Simulation summary

Within r²SCAN+rVV10, ZrP<sub>2</sub>O<sub>6</sub>F<sub>2</sub> (P-3m1, no. 164) is found to have a mean phonon frequency (Zr) of 234 cm-1, a mean phonon frequency (P) of 665 cm-1, a mean phonon frequency (O) of 503 cm-1 and a mean phonon frequency (F) of 375 cm-1.